1. bilayer of GaSe-type Ga2SSe (S-Ga-Ga-Se from the bottom) on SnS2 in AbC CaaC stacking, site letters run upward, cations lowercase and anions uppercase, layers constrained to equal in-plane lattice constants: rev-vdW-DF2 (remark: not checked against measurements; sensitive to the choice of valence shells) energy relative to AbC AbbA stacking 75.62 meV per unit cell, perpendicular distance between facing atomic planes of neighbouring layers 3.717 Å
2. NH2/NH-terminated β-Si3N4(10-10) (4.5 NH2/nm², 4.5 NH/nm²), etch step (*N)2SiF2 + HF(g) → (*N)SiF3 + *NH (HF breaking the Si-N back bond; once the site has reacted with 1 HF), simulation cell of 1.32 nm²: transition-state theory on rev-vdW-DF2//r2SCAN+rVV10 (remark: r2SCAN+rVV10 missed its lab check on barriers) log₁₀ of the barrier-crossing rate (s⁻¹ per free site) from the gas phase at 250 °C and 1 Torr -6.2, log₁₀ of the barrier-crossing rate (s⁻¹ per free site) from the gas phase at 600 °C and 1 Torr -2.8, log10 of the elementary-step rate constant in s⁻¹ from the adsorbed state at T = 25 °C -17.2, log10 of the elementary-step rate constant in s⁻¹ from the adsorbed state at T = 250 °C -4.6, log10 of the elementary-step rate constant in s⁻¹ from the adsorbed state at T = 600 °C 2.1
3. InGaZnO4 [P2/m], oxygen-site nitrogen paired with gallium-site tin, cation-ordered cell, O site with 2 Ga + 2 Zn neighbours and average bond length 2.03 Å, M = 1 μB at charge +3, M = 0 μB at charge +2: HISS (remark: one charge is never the lowest (negative U); the pair isn't bound at some charges; such barriers missed their lab check, and real ones can be far lower) classical activation energy for electron capture at charge +3, from the CC diagram 0.28 eV, Marcus-theory energy barrier to electron capture, initial charge +3 0.31 eV, classical activation energy for hole capture at charge +2, from the CC diagram 0.01 eV, non-radiative hole-capture barrier by Marcus theory, starting from charge state +2 0.01 eV
4. IrO2 [P42/mnm], Cr impurity, chemical-potential range limited by precipitation of the pure elements or by vacancies forming spontaneously, without other compounds as competing phases: RPBE on r2SCAN geometries (remark: the same calculation in r2SCAN missed its lab check) equilibrium activation energy for diffusion by the Ir vacancy mechanism, relative to its most stable site (Ir-rich limit) 6.10 eV, equilibrium activation energy Q for diffusion via Ir vacancies in the O-rich limit, measured from its lowest-energy site 4.27 eV
5. Si [P63/mmc], hexagonal-diamond structure, in tension along [0001], other stresses relaxed: RPBE (remark: the same calculation in r2SCAN missed its lab check) ideal tensile strength (first maximum of the true stress) 18.5 GPa
6. a-HfO2-coated WS2 monolayer, O atom (bonded to 3 Hf at 2.09 to 2.18 Å; 1.1 Å from the defect's centre; 1.9 Å into the amorphous HfO2 from the interface) at an O vacancy (charge +2; 1.1 Å into the amorphous HfO2 from the interface) in a stack: HSE06 ΔSCF on HSE06+D3(BJ) geometries (remark: atoms' shifts narrowly missed their lab check; one small model of the interface; atoms move off their sites; the defect has rebonded away from its first site) O 1s binding energy shift relative to the average inside the defect-free amorphous HfO2 0.46 eV
7. amorphous SiO2 with 4.1 OH/nm², band of the antisymmetric C-H stretch of CH2 bonded to two C (mixed with the antisymmetric C-H stretch of CH2 bonded to C and Si; antisymmetric C-H stretch of CH3 bonded to C; one mode per cell) at the reacting site after the step O-H* + O-Si(nPr)Cl2* → (O)2Si(nPr)Cl* + HCl (earlier: Si(nPr)Cl3 binds at O-H and loses Cl as HCl), in-plane cell area of 1.5 nm²: rev-vdW-DF2 (remark: such values missed their lab check in r2SCAN+rVV10; one small patch, and a learned potential made the glass; the product may have lower forms) harmonic frequency 2980 cm^-1
8. zinc-blende GaP, phosphorus-on-gallium antisite, charge -1, spin 1/2, about C3v symmetry, nucleus: Ga with 4 P at 2.32 to 2.38 Å, 4.66 Å from the atom with the most spin, mean of 3 alike: HSE06 hybrid DFT atomic spin population (Voronoi partitioning) 0.002 electrons, d-orbital spin population in the atom's PAW sphere 0.001 electrons
9. GaAlAs2 (P-4m2) with Be on 3.12% of the Ga sites (3.4×10²⁰ cm⁻³), ordered alloy, periodic array of neutral dopants, at the undoped r2SCAN lattice, no spin-orbit coupling: TASK on r2SCAN geometries (remark: the same calculation in HSE06 missed its lab check) optical effective mass of the undoped host at the same hole concentration in the rigid-band approximation 0.464 mₑ, unscreened plasmon energy of the undoped host at matched hole density in the rigid-band approximation (RBA) 1.01 eV
10. fluorinated monoclinic ZrO2(-111) surface with 18.0 F atoms per nm², recoil ejection of O from the surface, 1.33 nm² cell at 0 K, O with 3 O-Zr bonds to the surface lying 1.89 Å below the highest atom, kick at 50° from the outward normal and a random open azimuth: r2SCAN meta-GGA (remark: not checked against measurements) frozen-geometry removal energy E_rem of neutral O 9.50 eV
11. Si2N2O/Si(001) stack, Si atom (bonded to 3 N at 1.64 to 1.85 Å and 1 O at 1.66 Å; 0.0 Å from the defect's centre; 3.6 Å into the amorphous Si2N2O from the interface) at a Si dangling bond (backed by two N and one O) (charge +1; 3.6 Å into the amorphous Si2N2O from the interface) in a stack: r2SCAN ΔSCF on HSE06 geometries (remark: atoms' shifts narrowly missed their lab check; one small model of the interface; the frozen core made Si's shifts 12% too large in test molecules; includes this model's interface dipole) Si 2p binding energy minus its mean over interior atoms of the silicon without the defect 4.04 eV
12. hydroxylated (111)-oriented slab of bixbyite In2O3 with 3.4 bridged OH groups per nm², N atom (in C6H18N3Sn; bonded to 2 C and Sn, and to In of the surface; one of 2 alike) of the adsorbed product of the step O-H* + Sn(NMe2)4 → O-Sn(NMe2)3* + HNMe2, adsorbed at an areal density of 0.56/nm²: r2SCAN ΔSCF on r2SCAN+rVV10 geometries (remark: its lab check passed, but had no case like this; the product may have lower forms) EB(N 1s) (adsorbate-free surface E_vac = 0, calibrated to one experimental line) 403.12 eV
13. amorphous multicomponent oxide with In, Ga and Zn cations in a mole ratio of 1:3:6, O atom (bonded to 2 Ga and 1 Zn at 1.82 to 2.03 Å), quenched sample no. 7, free of defects: r2SCAN meta-GGA (remark: such values missed their lab check; a learned potential made the glass) ¹⁷O quadrupolar coupling constant C_Q 5.14 MHz, EFG asymmetry parameter η 0.50
14. SiO2 on 4H-SiC(1-100), C atom (bonded to 1 C at 1.55 Å and 3 Si at 1.89 to 1.94 Å; bonded to the added C; 1.3 Å into the 4H-SiC from the interface) at C on Si's site (charge -1; spin moment 1 μB; 2.3 Å into the 4H-SiC from the interface) in a stack: r2SCAN ΔSCF on HSE06 geometries (remark: atoms' shifts narrowly missed their lab check; one small model of the interface; the mean of any spin-split line) C 1s core-level shift (CLS) referenced to the average binding energy inside the 4H-SiC with the defect absent 0.22 eV
15. the reaction Rh(CH2CHCH2)(CO)2* + H* → Rh(CO)2* + CH3CHCH2* on Si-terminated MnP-type RhSi(011) (axes b < a < c) precovered with 12.6 H per nm², 1.58 nm² cell: rev-vdW-DF2 (remark: the layer rearranges into a higher form than its reference, and a lower one may exist; the barrier may be too low, as DFT didn't follow the whole path; DFT didn't follow the whole path) Rh-C separation at the saddle point for the dissociating bond 2.26 Å, r(C···H) of the newly forming bond in the transition structure 1.58 Å, imaginary frequency of the transition state (magnitude, rigid slab) 1015 cm^-1, net charge on the adsorbate at the saddle point (Bader partitioning) -0.84 e, zero-point energy contribution to the forward activation barrier -0.06 eV
16. amorphous multicomponent oxide with In, Ga and Zn cations in a mole ratio of 3:1:1, O atom (bonded to 2 In, 1 Ga and 1 Zn; 3.99 Å from the defect) at an O vacancy with one H 3.9 Å away (charge +1; as H on metal; the missing O was bonded to 1 In and 3 Zn; the metals nearest to the vacant site are Zn at 2.0 Å, Zn at 2.1 Å, Zn at 2.4 Å, In at 2.5 Å and In at 3.0 Å): r2SCAN meta-GGA (remark: not checked against measurements; a learned potential made the glass; without the cell's charged background, about 0.2 eV higher per unit of positive charge; with the core hole its sign may differ) initial-state oxygen 1s core-electron binding energy minus its mean value in the film without defects 0.68 eV, initial-state oxygen 1s core-electron binding energy minus that of the same atom without the defect 0.50 eV